orthorhombic Ta5W6Mo in Immm, (001) facet, thickness t = 13.5 Å by HSEsol (remark: doubtful: it includes the strain energy of another functional's geometry) -> E_surf 3.47 J/m²
hexagonal Ni2Ge in P63/mmc by HSE06 (remark: doubtful: the cells may be in different spin or electronic states, so their differences needn't come from the stated change) -> DOS within ~0.4 eV of EF 0.386 states/eV per atom
tetragonal Na2AgCl3 in I4/mmm by HSE06 -> calculated maximum gap around the Fermi energy 3.476 eV, calculated energy gap between occupied and unoccupied states 3.476 eV
orthorhombic K2PdS2 in Immm, Cu on the Pd site, 1 out of 7 by PBEsol -> net spin magnetic moment per cell 1 μB, maximum atom-resolved spin moment 0.322 μB
trirutile Ta2VO6 by r²SCAN (remark: not the ground state) -> maximum atom-resolved spin moment 2.215 μB
tetragonal ScZrSi in P4/nmm, neutral Zr-site vacancy, 24 atoms per supercell by vdW-DF3-opt1 -> DOS within ~0.4 eV of EF 0.911 states/eV per atom
Li3NdBi2 in P-3m1, (10-10) surface, 4.0 Å film by r²SCAN -> electron work function 3.38 eV
Nb2O5 in C2/m, Ca substituting for Nb, 1 in 8 by r²SCAN -> calculated energy gap between occupied and unoccupied states 1.319 eV
tetragonal CaNi2In2 in I4/mmm, (100) facet, thickness t = 6.5 Å by r²SCAN -> DOS within ~0.2 eV of EF 0.570 states/eV per atom
monoclinic Ti2Cr2C3 in C2/m by SevenNet-0 (machine-learned potential) -> E_form -0.58 eV atom⁻¹
cubic TiFeIrGa in F-43m, (110) facet, thickness t = 6.3 Å by PBEsol -> calculated energy gap 0.00 eV
hexagonal TiZnGa in P63/mmc, Cd on the Zn site, x_Cd = 16.7% by r²SCAN (remark: doubtful: the average over energy may be far from the value at the Fermi level itself, and can even change the other way) -> DOS within ~0.4 eV of EF 0.434 states/eV per atom
monoclinic Li3AlGa2O6 in Cm, (010) facet, thickness t = 4.6 Å by LDA (remark: doubtful: it includes the strain energy of another functional's geometry) -> E_surf 1.18 J/m²
tetragonal LaRh4In6 in I-42m, (100) facet, thickness t = 10.3 Å by r²SCAN -> mean nearest-neighbour distance 2.681 Å, z_max − z_min of the slab's atomic positions 9.180 Å, min. internuclear distance 2.590 Å
orthorhombic Fr2Ga3 in Fmmm by r²SCAN0+SOC -> calculated maximum gap around the Fermi energy 0.838 eV, calculated energy gap between occupied and unoccupied states 0.838 eV
Ta3Ru4Al in P4/mmm, (110) surface, 10.8 Å film by HSE06 -> electron work function 4.69 eV
monoclinic Hf2Se3 in P21/m, neutral Se-site vacancy (5-fold site), 30-atom supercell, Se-rich conditions by r²SCAN -> E_f 4.40 eV
monoclinic SnGeSe3 in P21/c, neutral Sn self-interstitial, 40-atom supercell, referenced to the pure elements by r²SCAN+rVV10 -> E_f 1.22 eV
rhombohedral VMo6 in R-3m, (10-11) facet, thickness t = 7.5 Å by PBEsol -> DOS within ~0.2 eV of EF 0.873 states/eV per atom
Ca3ZnO4 in Pmn21 by r²SCAN-L -> calculated maximum gap around the Fermi energy 2.608 eV, calculated energy gap between occupied and unoccupied states 2.608 eV
cubic MnCo2Ge in Fm-3m by PBEsol -> net magnetization 1.25 μB per atom; vs experimental value: saturation moment per atom 1.28 μB (L21, spontaneous magnetisation at 4.2 or 5 K)
monoclinic Bi2Ti2O7 in C2/m, (110) facet, thickness t = 5.6 Å by vdW-DF3-opt2 -> calculated smallest valence-to-conduction band gap at the same k-point 2.583 eV; vs experimental value: bulk Bi2Ti2O7 (Fd-3m): band gap 3.0 eV
rhombohedral TaW2Mo2 in R-3m, (0001) facet, thickness t = 4.6 Å by r²SCAN+SOC -> electron work function 3.87 eV
SbSe2 in R-3m by r²SCAN+D3(BJ) -> volume 26.6 A^3/atom
monoclinic PbTi3O7 in P21/m, Li on the Pb site, 1 out of 4 by r²SCAN -> lattice parameter a 6.618 Å, cell parameter along the b axis 3.769 Å, cell length c 10.75 Å, average distance from the dopant site to its 5 nearest neighbors 2.199 Å, ΔV/V (per-atom volumes) -0.574 %
trigonal CsPbBiCl6 in P312, neutral Cs self-interstitial, 27 atoms per supercell by MN15 -> calculated maximum gap around the Fermi energy 4.235 eV, net spin magnetic moment per cell 1 μB, maximum atom-resolved spin moment 0.124 μB
alpha-TeO2, Ca on the Te site, 1 out of 8 by MACE-MPA-0 (machine-learned potential) -> substitution energy E_sub -3.56 eV
BaSr2Mg2In2 in R-3m, (11-20) surface, 5.2 Å film by r²SCAN+SOC -> ionization potential 2.71 eV
L12 MnPt3 in Pm-3m, Si on the Mn site, 1 out of 8 by r²SCAN+rVV10 -> DOS within ~0.4 eV of EF 0.660 states/eV per atom, spin polarisation near the Fermi level 15.33 %, net spin magnetic moment per cell 31.51 μB, maximum atom-resolved spin moment 4.110 μB
rhombohedral Nb2Co3Cu in R-3m, neutral antisite Co on the Nb sublattice, 24-atom supercell, referenced to the pure elements by r²SCAN (remark: doubtful: the cells may be in different spin or electronic states, so their differences needn't come from the stated change) -> E_f -1.72 eV
VW2CN2 in P-6m2, neutral N-on-C antisite, 24-atom cell by PBEsol -> DOS within ~0.4 eV of EF 0.388 states/eV per atom
triclinic Al6PAsSb4 in P1, neutral P self-interstitial, 48 atoms per supercell by r²SCAN -> calculated maximum gap around the Fermi energy 0.758 eV, calculated energy gap between occupied and unoccupied states 0.758 eV